Simulation summary

Formula  Symmetry  System  Method  Remark  Result
Ba2TeSe  P4/nmm  2 + 2 superlattice  LDA  doubtful  mean electron effective mass 0.36 electron masses
MoVS2Te2  No. 156  -  LAK  -  density of states within about 0.4 eV of the Fermi level 0.214 states/eV per atom; spin polarisation near the Fermi level -30.11 %; largest spin moment on one atom 0.981 μB